First-principles data

| Crystal | Space group | System | Theory | Remark | Work function change relative to the clean surface [eV] |
|---|---|---|---|---|---|
| Cu | Fm-3m, No. 225 | foreign Ge atom on the (111) crystal face, unreconstructed stepped (332) surface, 11.7 Å wide terraces, close-packed B steps with triangular microfacets, decorated with one Ge adatom every 7.6 Å along the edge | PBEsol | converged only to about 0.04 eV | 0.10 |